DFT results

compound; space group; case; functional; calculated E_gap [eV]
H₆LiMnTi; P6₃mc; spin polarization neglected; r2SCAN meta-GGA; 1.12